[r2SCAN meta-GGA] Ta2OsB2 [P4/mnc]: shear modulus = 181 GPa, Young's modulus = 458 GPa, Poisson ratio = 0.26, density = 16.1 g/cm³, hydrostatic bulk modulus = 322 GPa, universal anisotropy index = 0.27
[r2SCAN meta-GGA] Cu2HgGeSeS3 [Cm]: shear modulus = 27.7 GPa, Young's modulus = 73.7 GPa, Poisson ratio = 0.33, density = 5.78 g/cm³, hydrostatic bulk modulus = 72.7 GPa, universal anisotropy index = 0.89
[r2SCAN meta-GGA] YSc2Mg6 [P6/mmm]: shear modulus = 28.7 GPa, Young's modulus = 70.7 GPa, Poisson ratio = 0.23, density = 2.46 g/cm³, hydrostatic bulk modulus = 44.0 GPa, universal anisotropy index = 0.70
[r2SCAN meta-GGA] Chevrel phase InMo6Se8 [R-3]: shear modulus = 16.0 GPa, Young's modulus = 42.0 GPa, Poisson ratio = 0.31, density = 6.74 g/cm³, hydrostatic bulk modulus = 37.5 GPa, universal anisotropy index = 3.1
[r2SCAN meta-GGA] Mg3Au3Ga2 [C2/m]: shear modulus = 20.3 GPa, Young's modulus = 56.3 GPa, Poisson ratio = 0.38, density = 9.45 g/cm³, hydrostatic bulk modulus = 81.1 GPa, universal anisotropy index = 1.8
[r2SCAN meta-GGA] ZrAgZn2 [Fm-3m]: shear modulus = 43.6 GPa, Young's modulus = 116 GPa, Poisson ratio = 0.33, density = 8.25 g/cm³, hydrostatic bulk modulus = 115 GPa, universal anisotropy index = 0.71
[r2SCAN meta-GGA] Y2Pt4GaAl [P-3m1]: shear modulus = 48.6 GPa, Young's modulus = 131 GPa, Poisson ratio = 0.34, density = 11.7 g/cm³, hydrostatic bulk modulus = 138 GPa, universal anisotropy index = 0.20
[r2SCAN meta-GGA] SrLaMg2Ru [P4/mmm]: shear modulus = 20.9 GPa, Young's modulus = 53.8 GPa, Poisson ratio = 0.29, density = 4.24 g/cm³, hydrostatic bulk modulus = 39.8 GPa, universal anisotropy index = 2.0
[r²SCAN+U+rVV10] FeSb2F8 [P-1]: shear modulus = 14.4 GPa, Young's modulus = 38.3 GPa, Poisson ratio = 0.32, density = 4.74 g/cm³, hydrostatic bulk modulus = 29.9 GPa, universal anisotropy index = 13
[r2SCAN meta-GGA] Th2In [I4/mcm]: shear modulus = 28.1 GPa, Young's modulus = 74.0 GPa, Poisson ratio = 0.32, density = 10.4 g/cm³, hydrostatic bulk modulus = 68.2 GPa, universal anisotropy index = 0.25
[r2SCAN meta-GGA] Ca2RhZn3 [P6_3/mmc]: shear modulus = 31.3 GPa, Young's modulus = 81.5 GPa, Poisson ratio = 0.30, density = 5.62 g/cm³, hydrostatic bulk modulus = 67.8 GPa, universal anisotropy index = 0.22
[r²SCAN+rVV10] RhSe4 [P2_1/c]: shear modulus = 17.3 GPa, Young's modulus = 45.2 GPa, Poisson ratio = 0.31, density = 6.27 g/cm³, hydrostatic bulk modulus = 33.8 GPa, universal anisotropy index = 3.9